reconstructed adsorbate-free β-Si3N4(0001), one impact of a neutral 15 eV Ar atom, normal incidence, aimed 0.1 Å from the highest atom (N), path passing 0.10 Å from N at the top and 1.47 Å from Si 0.6 Å below the top, slab at 0 K, depth below the host's highest atom (negative above) by r²SCAN molecular dynamics (remark: one trajectory, not a mean) => depth of the projectile (at 111.8 fs) -1.57 Å, depth of the projectile (at 125.8 fs) -2.10 Å, depth of the projectile (at 139.8 fs) -2.66 Å, depth of the projectile (at 153.8 fs) -3.23 Å
free-standing single-layer hexagonal BN, one impact of a neutral 15 eV Ar atom, perpendicular incidence, target point 0.1 Å from the highest B, line 0.10 Å from the top B atom and 1.38 Å from the top N atom, substrate at 0 K, depth zero at the host's highest atom and negative above it by r²SCAN molecular dynamics (remark: one trajectory, not a mean) => depth of the projectile (at 1.3 fs) -3.49 Å, depth of the projectile (at 8.9 fs) -2.84 Å, depth of the projectile (at 16.6 fs) -2.20 Å, depth of the projectile (at 26.2 fs) -1.50 Å, depth of the projectile (at 29.8 fs) -1.32 Å, depth of the projectile (at 61.9 fs) -1.39 Å
monolayer of WSe2, one impact of a neutral 15 eV Ar atom, incident along the normal, aimed at a point 0.1 Å from the highest atom, which is Se, on a line that passes 0.10 Å from Se at the top and 1.81 Å from W 1.7 Å below the top, slab at 0 K, depths below the host's highest atom, negative above it by r²SCAN molecular dynamics (remark: one trajectory, not a mean) => depth of the projectile (at 1.3 fs) -3.89 Å, depth of the projectile (at 8.9 fs) -3.24 Å, depth of the projectile (at 16.6 fs) -2.59 Å, depth of the projectile (at 25 fs) -1.95 Å, depth of the projectile (at 31.4 fs) -1.62 Å, depth of the projectile (at 49.9 fs) -1.80 Å
amorphous SiO2 with fluorine, reconstructed, one impact of a neutral 25 eV Kr atom, normal incidence, impact parameters 0.56 Å to F (1.4 Å deep) and 0.92 Å to Si (2.3 Å deep), slab at 0 K, depth measured from the topmost host atom, positive inward by r²SCAN molecular dynamics (remark: the slab is thin for this impact; one trajectory, not a mean; a learned potential made the glass) => depth of the projectile (at 78.2 fs) 1.73 Å, depth of the projectile (at 144.3 fs) 2.38 Å, depth of the projectile (at 257.7 fs) 1.12 Å, depth of the projectile (at 350.1 fs) -0.56 Å, depth of the projectile (at 410.1 fs) -1.70 Å
(2×1)-reconstructed silicon (100) surface with one fluorine atom bonded to each dimer atom, one impact of a neutral 25 eV Xe atom, θi = 0°, b = 1.31 Å from Si at −2.5 Å and 0.63 Å from Si at −3.9 Å relative to the top, T_slab = 0 K, depth positive below the host's top atom and negative above by r²SCAN molecular dynamics (remark: one trajectory, not a mean) => depth of the projectile (at 1.3 fs) -4.49 Å, depth of the projectile (at 11.6 fs) -3.87 Å, depth of the projectile (at 22.3 fs) -3.22 Å, depth of the projectile (at 33.2 fs) -2.57 Å, depth of the projectile (at 44.5 fs) -1.92 Å, depth of the projectile (at 55.9 fs) -1.27 Å
fluorinated monoclinic HfO2(-111) at a coverage of 18.3 F nm⁻², one impact of a neutral 50 eV Ar atom, θ = 75°, impact parameters 0.66 Å to F at 1.8 Å above the top and 1.29 Å to F at 1.0 Å above the top, T = 0 K, depth z positive into the slab from the highest host atom, z < 0 above it by r²SCAN molecular dynamics (remark: one trajectory, not a mean) => depth of the projectile (at 26 fs) -3.69 Å, depth of the projectile (at 30.1 fs) -3.54 Å, depth of the projectile (at 46.9 fs) -2.98 Å, depth of the projectile (at 54.7 fs) -2.83 Å, depth of the projectile (at 61.7 fs) -2.96 Å, depth of the projectile (at 77.5 fs) -3.48 Å
clean W(100) surface, one impact of a neutral 25 eV He atom, normal incidence, impact parameters 1.81 and 1.89 Å to two top-layer W atoms, slab at 0 K, depth measured from the topmost host atom, positive inward by r²SCAN molecular dynamics (remark: one trajectory, not a mean) => depth of the projectile (at 0.4 fs) -3.02 Å, depth of the projectile (at 2.3 fs) -2.37 Å, depth of the projectile (at 4.1 fs) -1.72 Å, depth of the projectile (at 6 fs) -1.07 Å, depth of the projectile (at 8 fs) -0.42 Å, depth of the projectile (at 10 fs) 0.22 Å
O/Mo(110) (2×1), θ = 0.5 ML, threefold-hollow adsorption, one impact of a neutral 50 eV Ar atom, incident along the normal, on a line that passes 0.97 Å from Mo 0.1 Å below the top and 1.70 Å from Mo at the top, slab at 0 K, depths below the host's highest atom, negative above it by r²SCAN molecular dynamics (remark: one trajectory, not a mean) => depth of the projectile (at 23 fs) -0.78 Å, depth of the projectile (at 32.4 fs) -0.39 Å, depth of the projectile (at 60 fs) -0.99 Å, depth of the projectile (at 73.2 fs) -1.57 Å, depth of the projectile (at 86.1 fs) -2.18 Å, depth of the projectile (at 111.7 fs) -3.41 Å